Simulation summary

monoclinic ZnV2O2F8 (C2/m, No. 12), 1 GPa by mBEEF → theoretical smallest direct gap 3.557 eV
orthorhombic Ag3AlF8 (C222, No. 21), +1% [100] uniaxial strain by r2SCAN → theoretical energy band gap 0.00 eV
Y2FeNiGe4 (Amm2) by PBEsol → lowest ω_opt(Γ) (< 0 if imaginary) 43.70 1/cm
WSn3S6Se2 (Pm) by LDA → theoretical energy band gap 0.00 eV
monoclinic CoNi7Si2Ge2 (Pm, No. 6) by r2SCAN → E_f -0.37 eV per atom
orthorhombic InGa3AsSb3 (Amm2, No. 38) by LDA → average volume per atom 27.5 Å3/atom
orthorhombic In5P3Sb2 (Imm2, No. 44), +3% (001) biaxial strain by PET-MAD-S 1.6 (machine-learned potential) → average volume per atom 29.7 Å3/atom
tetragonal Sr2MnNbO6 (I4/m, No. 87) by r2SCAN → magnetic moment 0.40 μ_B/atom
In2GaS (Cmcm) by r2SCAN → maximum distance from S to its first-shell neighbors 2.904 Å
rhombohedral Y6IrO12 (R-3, No. 148), +3% [0001] uniaxial strain by optPBE-vdW → highest spin magnetic moment among all atomic sites 1.569 Bohr magnetons
rhombohedral KInBa2Br6 (R3, No. 146) by SCAN0 → theoretical energy band gap 5.42 eV
NiS2F2 (C2/m) by HSE06 → electronic density of states near the Fermi level (within about 0.2 eV) 0.196 states/eV per atom, spin polarization ratio near the Fermi energy -18.65 %, highest spin magnetic moment among all atomic sites 1.796 Bohr magnetons